Compound & Symmetry & System & Functional & K0 [GPa] \\
\hline
Al₂SbBi & P4̄m2 & lattice parameters set to Ga₂SbBi values & r2SCAN meta-GGA & 53 \\
NbAg₃ & Fm3̄m & - & DFT (PBEsol) & 150 \\
ordered Hf₀.₅Ti₀.₅GeO₄ & C2/m & - & MACE-MPA-0 (machine-learned potential) & 194 \\
K3TeF & Pm-3m & - & PBEsol+D3(BJ) & 27 \\
Y5Cu4Al & P4/mmm & - & PET-OMat-S (machine-learned potential) & 67 \\
TlRbLi₂Te₂ & P4mm & - & DFT (PBEsol) & 15 \\
Al₂SnTe & I4̄2d & lattice parameters set to Al₂SnSe values & DFT (PBEsol) & 75 \\
Sr3Fe2O4Cl2 & I4/mmm & - & PET-OMat-S (machine-learned potential) & 62 \\